Task: estimate the PBEsol result for a neutral interstitial Li atom in HfWTi2O8 (C2/m) (36-atom supercell, elemental reference states) (remark: doubtful: it relaxed to a cell whose proportions differ from the given one's by over 8%).
Answer: ΔE_f -0.65 eV

Task: estimate the HSE06 result for a neutral Al interstitial in YbAl2Ge2 (P-3m1) (30-atom cell, from the pure elements) (remark: doubtful: it includes the strain energy of another functional's geometry).
Answer: ΔE_f 1.87 eV

Task: estimate the HSE06 result for a neutral Ti vacancy in a sheet of GeTiTe3 (30-atom cell, from the pure elements) (remark: doubtful: it includes the strain energy of another functional's geometry).
Answer: ΔE_f 1.33 eV

Task: estimate the HSE06 result for a neutral Te vacancy (site 5 of 6) in Mo4SSeTe6 (Cm) (24-atom cell, from the pure elements) (remark: doubtful: it includes the strain energy of another functional's geometry).
Answer: ΔE_f 2.72 eV

Task: estimate the HSE06+D3(BJ) result for a neutral Cl vacancy (site 2 of 3) in Ru2Cl5I (Amm2) (32-atom cell, from the pure elements) (remark: doubtful: it includes the strain energy of another functional's geometry).
Answer: ΔE_f 2.51 eV

Task: estimate the MACE-MPA-0 (machine-learned potential) result for a neutral La vacancy (next to 3 As, 2 Bi and 1 Sb) in La4As2SbBi (P2/m) (32-atom supercell, elemental reference states).
Answer: ΔE_f 4.86 eV

Task: estimate the r2SCAN result for a neutral Zn vacancy (site 1 of 4) in AgZn7Ga4 (P-3m1) (48-atom cell, from the pure elements) (remark: doubtful: the cell may not be fully relaxed).
Answer: ΔE_f 0.23 eV

Task: estimate the PBEsol result for a neutral Co vacancy in Zr3Co2In3 (P31m) (24-atom cell, from the pure elements).
Answer: ΔE_f 1.21 eV